Calculated properties

Compound	Space group	Case	Method	Remark	ΔE_sub [eV]
La2CuO4	Cmce	Al substituting for Cu, 1 in 4	PET-OMat-S (machine-learned potential)	-	-5.06
α-plumbic oxide	Pbcn	substitutional In on the Pb site, 1/8 substitution	SCAN+rVV10	doubtful: it includes the strain energy of another functional's geometry	-0.48
cubic Cu4InSb	F-43m	substitutional Ge on the Sb site, 1/4 substitution	HSE06	doubtful: it includes the strain energy of another functional's geometry	-0.01
tetragonal gadolinium molybdate	-	substitutional vanadium on the Mo site (site 1 of 2), 1/6 substitution	SCAN+rVV10	doubtful: it includes the strain energy of another functional's geometry	1.19
ScZrN2	R-3m	C substituting for N, 1 in 14	HSE06	-	1.89
tetragonal Zr2Si (dizirconium silicide)	I4/mcm	substitutional Nb on the Si site, 1/8 substitution	r²SCAN	-	3.64
4Hb-TaSe2	P63/mmc	Te substituting for Se (site 1 of 2), 1 in 24	BEEF-vdW	doubtful: it includes the strain energy of another functional's geometry	0.76
trigonal Ca2MgS3	P-3m1	substitutional Sb on the Mg site, 1/4 substitution	r2SCAN+D3(BJ)	doubtful: it includes the strain energy of another functional's geometry	4.86
orthorhombic C5Y4	Pbam	substitutional Zr on the Y site (5-fold site), 1/16 substitution	HSE06	-	-0.64
ZrSn3S4Se4	C2/m	Sb substituting for S (next to 3 Sn), 1 in 8	PBEsol	-	0.49
zinc-blende gallium monophosphide	-	substitutional Cr on the Ga site, 1/27 substitution	PET-OMat-S (machine-learned potential)	-	1.49
tetragonal BaGaPtSn2	I4mm	substitutional Eu on the Ba site, 1/5 substitution	r²SCAN	-	0.17
triclinic Pd7Sc3	P-1	substitutional Co on the Pd site (site 4 of 4), 1/21 substitution	MACE-MPA-0 (machine-learned potential)	-	1.40
monoclinic LaPt3Sn	P2	substitutional Bi on the Sn site, 1/6 substitution	SCAN+rVV10	doubtful: it includes the strain energy of another functional's geometry	1.05
tetragonal CaIr2NbTi	I-4m2	substitutional Ba on the Ca site, 1/5 substitution	PBEsol	-	0.86
NbS	P3m1	Ag substituting for Nb, 1 in 18	PET-OMAD-S (machine-learned potential)	-	2.02